Computed values

| Crystal | Space group | Theory | Hole conductivity effective mass (directional harmonic mean) [m_e] |
|---|---|---|---|
| Mg3HgSe4 | Pm, No. 6 | GGA-PBE | 0.390 |